According to rev-vdW-DF2, Te on S's site beside a vacancy of S across the layer in free-standing monolayer 2H-MoS2 (remark: a lower bound, as the guest's own compounds aren't counted; not checked against measurements) has an E_form (neutral, Mo-rich, solid Te reservoir) of 1.44 eV and an E_form (neutral, S-rich, solid Te reservoir) of 4.11 eV.